Computed values

r²SCAN run on V2Pd3 [I4/mmm], +3% [110] uniaxial strain, lateral dimensions fixed finished: mean distance to the nearest neighbour = 2.658 Å, shortest distance from Pd to its first shell of neighbours = 2.642 Å, longest distance from Pd to its first shell of neighbours = 2.922 Å